Sc2Al (P63/mmc): theory against experiment

Lattice constant a. Measurements give 4.888 Å (Ni2In type, powder, X-ray diffraction). Calculations give 4.879 Å with r2SCAN+rVV10, 4.795 Å with DFT (LDA), 4.861 Å with vdW-DF-cx, 4.883 Å with DFT-HSE06, 4.834 Å with PBE+D3, 4.85 Å with DFT-PBEsol, 4.891 Å with DFT-r2SCAN, 4.89 Å with BEEF-vdW, 4.929 Å with BLYP, 4.876 Å with r2SCAN+D4, 4.888 Å with PBE0, 4.897 Å with DFT-PBE, 4.87 Å with rev-vdW-DF2 and 4.914 Å with LAK.

Lattice constant c. In the lab it is 6.166 Å (Ni2In type, powder, X-ray diffraction). Calculations give 6.16 Å with r2SCANh, 6.168 Å with DFT-r2SCAN, 6.122 Å with r2SCAN+D3, 6.086 Å with DFT-PBEsol, 6.096 Å with vdW-DF3-opt2, 6.212 Å with revPBE, 6.122 Å with HSEsol, 6.206 Å with vdW-DF2, 6.175 Å with DFT-HSE06, 6.047 Å with HSE06+D3, 6.098 Å with vdW-DF-cx, 6.16 Å with DFT-PBE, 6.153 Å with PBE0 and 6.004 Å with DFT (LDA).